With scalar-relativistic r2SCAN, we obtain for a two-atom system of uncharged V and Kr in free space (lowest electronic state found, classical scattering by the repulsive part of the potential, V striking Kr at rest, by laboratory energy) (remark: not checked against measurements) a nuclear stopping cross section at 161 eV of 312 eV Å², a nuclear stopping cross section at 482 eV of 560 eV Å², a nuclear stopping cross section at 1608 eV of 953 eV Å² and a nuclear stopping cross section at 4824 eV of 1400 eV Å².

With CCSD(T)//ωB97X-D3(BJ), we obtain for the gas-phase ion-pair formation e⁻ + CMe4 → CH2tBu⁺ (rearranged) + H⁻ + e⁻ (parent molecule: neopentane) (remark: not checked against measurements) a thermochemical threshold at 0 K of 10.23 eV.